| Compound | Space group | Method | Remark | Mean electron mass [electron masses] |
|---|---|---|---|---|
| Ga7P5As2 | R3m | r2SCAN | doubtful | 0.21 |